[HSE06 on r2SCAN geometries] a-In–Ga–Zn–O with cation ratio In:Ga:Zn = 1:1:4, O atom (bonded to 1 Ga and 3 Zn; 3.09 Å from the defect) at an O vacancy (charge 0; the missing O was bonded to 4 Zn; nearest metals Zn at 1.6 Å, Zn at 1.9 Å, Zn at 1.9 Å, Zn at 3.0 Å and In at 3.6 Å) (remark: such values missed their lab check; a learned potential made the glass): ¹⁷O quadrupolar coupling constant C_Q = 1.23 MHz
[ωB97M-V/SMD//B3LYP-D4 with no outer waters] aqueous conversion of [Bi(NO3)(OH)(H2O)5]⁺ (distorted pentagonal bipyramidal, singlet, ligand bound by 1 O) to [Bi(NO3)(OH)(H2O)4]⁺ (pentagonal pyramidal, singlet, ligand bound by 1 O), balanced by liquid water; ligand, in any protonation state: nitrate (remark: not checked against measurements): change in standard Gibbs free energy at 25 °C = -14.1 kJ mol⁻¹
[ωB97X-D3(BJ)] transition state for gas-phase ligand exchange between Sn(C2H5)(CH3)3 and Zn(C2H5)2 to give Sn(C2H5)2(CH3)2 and Zn(C2H5)(CH3), singlet path: r_Sn–C (breaking bond) = 2.57 angstrom, Mayer bond order (MBO) of the Sn–C bond being broken = 0.38, r_Zn–C (breaking bond) = 2.12 angstrom, Mayer bond order (MBO) of the Zn–C bond being broken = 0.59, r(Sn–C) for the bond being formed = 2.61 angstrom, Mayer bond order of the forming Sn-C bond = 0.35
[r2SCAN+rVV10] anatase TiO2(101) with a fluorinated surface of 5.2 terminal and 5.2 bridging F per nm², etch step *TiF2 + HCl(g) → *TiF2-Cl + H (on 1 O) (HCl splitting its H-Cl bond), 1.16 nm² cell: ZPE correction to the activation energy from the adsorbed state = 0.00 eV, zero-point energy correction to the TS energy with respect to the isolated reactants = 0.02 eV, ΔE_ZPE of adsorption into the pre-reaction state = 0.02 eV, ΔZPE of reaction, from isolated reactants to product = 0.15 eV
[RPBE on r2SCAN geometries] AlF3, F recoil, α-AlF3 structure, bonded to 2 Al, 176-atom cell at 0 K, kicked about 3° off [11-20], 39° from pointing at a bonded neighbour, on a line that passes 0.2 Å from the F atom 4.8 Å ahead, one trajectory after a recoil of 22.6 eV (remark: not checked against measurements): total formation energy of the relaxed residual defects = 5.57 eV
[rev-vdW-DF2] atomic Cl adsorbed on Al-terminated Ni2Al3(10-11): d_min(Cl–Al), adsorbate Cl to surface Al = 2.42 angstrom
[DD-PBE0] Cl occupying the oxygen site in a-InGaZnO4, mean over sites (remark: a learned potential made the glass; not checked against measurements; some of its traps are shallow in r2SCAN, and may ionise in a larger cell): transition level (+/−) below Ec = -0.34 eV
[r2SCAN on HSE06 geometries] α-GaN, nearest-neighbor Ge_Ga–N_i pair, charge +1, spin 1/2, about C1 symmetry, nucleus: Ga with 4 N at 1.93 to 1.95 Å, 4.54 Å from the atom with the most spin: nuclear quadrupole coupling constant (NQCC) of gallium-69 = -5.07 MHz, atomic spin population (Voronoi partitioning) = 0.005 electrons
[LAK on r2SCAN geometries] In-Ga-O in the amorphous phase (In:Ga at. ratio 1:5), O atom (bonded to 3 Ga; 2.61 Å from the defect) at an O vacancy holding one H (charge +1; as H on metal; the missing O was bonded to 3 Ga; nearest metals Ga at 1.8 Å, Ga at 1.9 Å, Ga at 2.2 Å, Ga at 3.6 Å and Ga at 3.8 Å) (remark: such values missed their lab check; a learned potential made the glass): ¹⁷O quadrupolar coupling constant C_Q = 4.92 MHz
[HSE06-D3(BJ)//r2SCAN+rVV10 with a ωB97M-V cluster correction] Ge(111) with a monolayer of H (one on each outermost Ge atom), etch step (*Ge)SiH3 → *GeH + SiH2(g) (SiH2 leaving), 1.25 nm² cell (remark: r2SCAN+rVV10 missed its lab check on desorption): reaction energy for infinitely separated products = 2.90 eV
[r2SCAN with half a core hole] Ga-Zn-O in the amorphous phase (Ga:Zn at. ratio 1:2), O atom (neighbours Ga at 1.89 Å (which has 4 O), Ga at 1.90 Å (5 O), Zn at 2.01 Å (4 O), Zn at 2.45 Å (5 O)), defect-free, quenched sample 1, 1 eV broadening, energy scale calibrated to ZnO's measured peak (remark: not checked against measurements; a learned potential made the glass): O K-edge XANES peak height (absolute cross section, peak 1 of 3) = 0.99 Mb, σ_peak (O K-edge, 2nd of 3 peaks) = 0.99 Mb, O K-edge XANES intensity at the top of peak 3 of 3 (as a cross section) = 0.40 Mb
[r2SCAN+rVV10] Si(111):H, reaction SnCl2(g) + H* → SnHCl2* (insertion in a surface bond) at a surface Si atom, 1.15 nm² cell (remark: not checked against measurements): barrier height ΔE‡ referenced to the adsorbed reactant state = 1.43 eV, E(TS) − E(separated reactants) = 0.96 eV, reverse activation barrier Ea,r = 1.43 eV, overall reaction barrier, taken as the largest uphill energy difference from any earlier to any later state = 1.43 eV